{"formula": "C17H11NO", "sg": "No. 7", "xc": "r2SCAN+rVV10", "average electron effective mass [m_e]": 7.90}
{"formula": "NaZnVCl6", "sg": "No. 163", "xc": "r2SCAN+U", "average electron effective mass [m_e]": 11.00}
{"formula": "K4La3ScS8", "sg": "No. 166", "xc": "r2SCAN+rVV10", "average electron effective mass [m_e]": 0.77}
{"formula": "SiC", "sg": "P3m1", "measured": "SiC (α, wurtzite, P63mc): electron mass 0.6 m_e", "xc": "r2SCAN", "average electron effective mass [m_e]": 0.37}
{"formula": "In2AlP3", "sg": "No. 119", "xc": "r2SCAN", "average electron effective mass [m_e]": 0.16}
{"formula": "C18H18BNO", "sg": "P-1", "xc": "r2SCAN+rVV10", "average electron effective mass [m_e]": 7.60}
{"formula": "Gd3ZnAlS7", "sg": "P63", "xc": "r2SCAN", "average electron effective mass [m_e]": 28.00}
{"formula": "Li2USnCl8", "sg": "No. 2", "xc": "r2SCAN+U", "average electron effective mass [m_e]": 34.00}